Computed values

According to r2SCAN+rVV10, C16H12Br2N4O in Fdd2 has an average Bader volume per C atom of 10.1 Å3, an average Bader volume per H atom of 5.4 Å3, an average Bader volume per O atom of 19.9 Å3, an average Bader volume per N atom of 14.4 Å3 and an average Bader volume per Br atom of 32.2 Å3.

According to DFT (r2SCAN), Sc2HfNi4Ge2Si2 in Immm has an average Bader volume per Sc atom of 10.2 Å3, an average Bader volume per Hf atom of 14.3 Å3, an average Bader volume per Ni atom of 13.4 Å3, an average Bader volume per Ge atom of 20.4 Å3 and an average Bader volume per Si atom of 14.2 Å3.

At the DFT (r2SCAN) level, Ra3Co2H12 in P-3m1 shows an average Bader volume per Ra atom of 30.7 Å3, an average Bader volume per Co atom of 11.4 Å3 and an average Bader volume per H atom of 9.6 Å3.

At the DFT (r2SCAN) level, TiAl in I41/amd shows an average Bader volume per Ti atom of 13.0 Å3 and an average Bader volume per Al atom of 19.5 Å3.

At the r2SCAN+U level, NdNiB5O10 in P21/c shows an average Bader volume per Nd atom of 15.4 Å3, an average Bader volume per Ni atom of 9.7 Å3, an average Bader volume per B atom of 1.3 Å3 and an average Bader volume per O atom of 12.4 Å3.

According to DFT (r2SCAN), La2Zn2Ga in Cmmm has an average Bader volume per La atom of 24.2 Å3, an average Bader volume per Zn atom of 21.6 Å3 and an average Bader volume per Ga atom of 28.3 Å3.

According to DFT (r2SCAN), CrRh3S4 in P-43m has an average Bader volume per Cr atom of 9.2 Å3, an average Bader volume per Rh atom of 19.2 Å3 and an average Bader volume per S atom of 23.4 Å3.

According to r2SCAN+U, SrEuVO2Br2 in I4mm has an average Bader volume per Sr atom of 17.2 Å3, an average Bader volume per Eu atom of 18.8 Å3, an average Bader volume per V atom of 10.2 Å3, an average Bader volume per O atom of 13.0 Å3 and an average Bader volume per Br atom of 33.5 Å3.

According to DFT (r2SCAN), MnPd9Ga2 in P4/mmm has an average Bader volume per Mn atom of 10.8 Å3, an average Bader volume per Pd atom of 15.7 Å3 and an average Bader volume per Ga atom of 11.9 Å3.

At the DFT (r2SCAN) level, Pd2Ge in Pnma shows an average Bader volume per Pd atom of 16.3 Å3 and an average Bader volume per Ge atom of 13.0 Å3.

At the DFT (r2SCAN) level, SrPdAuGa2 in P4/nmm shows an average Bader volume per Sr atom of 18.7 Å3, an average Bader volume per Pd atom of 22.4 Å3, an average Bader volume per Au atom of 28.5 Å3 and an average Bader volume per Ga atom of 16.9 Å3.

At the DFT (r2SCAN) level, MnIr5Ga4 in P4/mmm shows an average Bader volume per Mn atom of 9.5 Å3, an average Bader volume per Ir atom of 18.1 Å3 and an average Bader volume per Ga atom of 9.7 Å3.